Calculations on an In atom (neighbours O at 2.09, 2.10, 2.11, 2.11 and 2.18 Å; nearest metal In at 3.05 Å; 2.42 Å from the defect) at an O vacancy (charge +2; the missing O was bonded to 2 In, 1 Ga and 1 Zn; nearest metals Ga at 2.2 Å, Zn at 2.4 Å, In at 2.4 Å, In at 3.0 Å and Zn at 3.4 Å) in amorphous-phase InGaZnO<sub>4</sub> with HSE06 ΔSCF on r2SCAN geometries (remark: not checked against measurements; a learned potential made the glass; without the cell's charged background, about 0.2 eV higher per unit of positive charge) yield a ΔE<sub>B</sub>(In 3d) with respect to the pristine-film In average of 0.13 eV.